At the r2SCAN+rVV10 level, Au2O3Se3S (space group P1) shows a volume of 20 Å³ per atom.
According to r2SCAN+rVV10, Hg2GeBi4 (space group Pm) has a density of 9.87 g/cm³, an energy above competing phases of 37 meV/atom, a cohesive energy of 2.21 eV/atom and a states at Fermi level of 0.15 per eV per atom.
As measured, BaSe (Fm-3m) has a density of 5.02 g/cm³ (B1) and a cohesive energy of 186 kcal/mol (six-coordinate structure). At the DFT-r2SCAN level, rock-salt BaSe (space group Fm-3m) shows a density of 4.89 g/cm³, an energy above competing phases of -338 meV/atom and a cohesive energy of 4.67 eV/atom.
At the DFT-r2SCAN level, the (11-23) surface of LiAg2Cl3 (space group P-3m1) shows a surface energy of 0.3 J/m².
According to DFT-r2SCAN, ErMo3 (space group P4/nmm) has a formation energy of 0.1 eV per atom.
According to r2SCAN+U, BaCo2GeO6 (space group P-31m) (spin-paired calculation) has a volume of 13 Å³ per atom.
According to DFT-r2SCAN, a (110)-oriented surface of CuAl2-type iron digermanide has a surface energy of 1.1 J/m².
According to DFT-r2SCAN, CaPt3P2F2 (space group C2/m) has a volume of 16 Å³ per atom.
At the DFT-r2SCAN level, Ca3TiO5 (space group P63/mmc) shows a volume of 13 Å³ per atom.
At the DFT-r2SCAN level, CsSb2Cl7 (space group Pnma) shows a density of 3.06 g/cm³, an energy above competing phases of 23 meV/atom and a cohesive energy of 2.79 eV/atom.
According to DFT-r2SCAN, Rh3WO8 (space group Immm) has a shear modulus of 74.6 GPa and a Young's modulus of 204 GPa.
At the DFT-r2SCAN level, Li3MoO4(OH) (space group P-1) shows a bulk modulus of 63 GPa.
According to DFT-r2SCAN, the (114) surface of Ta2TcO7 (space group I-4m2) has a surface energy of 1.2 J/m².
According to r2SCAN+rVV10, a (20-25)-oriented surface of Cs2NaMo3O9F3 (space group R3) (remark: may be polar) has a surface energy of 0.6 J/m².
According to DFT-r2SCAN, Cu3MoO3 (space group P-1) has a volume of 13 Å³ per atom.
At the r2SCAN+rVV10 level, (H3O)Ru3O6(SO4)2 (space group R3m) shows a shear modulus of 40 GPa and a Young's modulus of 96 GPa.
According to rev-vdW-DF2, BiSbCl8 (space group Pnma) has a volume of 30 Å³ per atom.
At the DFT-r2SCAN level, Zr5O3 (space group C2/c) shows a volume of 15 Å³ per atom.
At the DFT-r2SCAN level, a (10-12)-oriented surface of LaPd5 (space group P6/mmm) shows a work function of 4.1 eV.
According to r2SCAN+rVV10, ZrSnN2 (space group R3m) has a shear modulus of 35 GPa and a Young's modulus of 88 GPa.
According to DFT-r2SCAN, BaMg2O3 (space group Immm) has a formation energy of -2.9 eV per atom.
According to DFT-r2SCAN, BaTi2Se5 (space group I4/mmm) has a formation energy of -1.3 eV per atom.
According to DFT-r2SCAN, Sr2RuO5 (space group Pnma) has a computed band gap of 1.1 eV.
At the DFT-r2SCAN level, the (010) surface of Cu4ZrTi2O8 (space group P2/m) shows a surface energy of 0.7 J/m².